Computed values

| formula | space group | system | method | result |
|---|---|---|---|---|
| Mg2Cd5STe6 | Cm | uniaxially strained by +2% along [010], zero transverse strain | r²SCAN | hole effective mass (harmonic mean over directions) 0.483 m_e; E(ε) − E(0) 2.303 meV/atom; uniaxial tensile stress (negative in compression) 1.248 GPa |
| Fe8Co4PbGe3 | P-43m | - | SevenNet-l3i5 (machine-learned potential) | mean atomic volume 12 Å3/atom |